DFT results

Co2GaTaS6 (cobalt gallium tantalum sulfide) (R-3m) / r2SCAN+rVV10 (remark: the magnetic order is undecided) / largest atomic magnetic moment 2.08 μB / magnetisation μ0M 0.05 T / spin polarization ratio at the Fermi energy (absolute value) 48 % / energy change from FM to the most stable non-FM ordering 0.0 meV per magnetic atom
CeClF (P4_2/mmc) / r2SCAN+U / largest atomic magnetic moment 1.34 μB / magnetisation μ0M 0.00 T / spin polarization ratio at the Fermi energy (absolute value) 0.00 % / energy change from FM to the most stable non-FM ordering -6 meV per magnetic atom
Ti3BO (Cmcm) / DFT (r2SCAN) / largest atomic magnetic moment 0.76 μB / magnetisation μ0M 0.00 T / spin polarization ratio at the Fermi energy (absolute value) 0.00 % / energy change from FM to the most stable non-FM ordering -67 meV per magnetic atom
CuAuO4Se (P-1) / r2SCAN+rVV10 / largest atomic magnetic moment 0.66 μB / magnetisation μ0M 0.00 T / energy change from FM to the most stable non-FM ordering -17 meV per magnetic atom